With rev-vdW-DF2, we obtain for SiH3N(CH3)2 on Mo(110) (remark: this method missed its lab check on binding energies; some starts fell apart, so it may be short-lived) a harmonic free energy of adsorption at 10 Pa (200 °C) of -1.58 eV, a harmonic free energy of adsorption at 10 Pa (300 °C) of -1.28 eV and a harmonic free energy of adsorption at 10 Pa (400 °C) of -0.98 eV.